Simulation summary

With DD-r2SCAN, we obtain for a Co_Y center in cubic Y₂O₃ (Y site, CN = 6 (O), d_avg = 2.28 Å, M = 5 μB (q = +3), 6 μB (q = +2)) (remark: the same atoms are lower as another defect; may be a broken-symmetry spin state; the spin is unsure; a lower electronic state was found; the host also self-traps holes; such values missed their lab check) a vertical photoionisation energy for hole release from charge state +3 of 2.43 eV.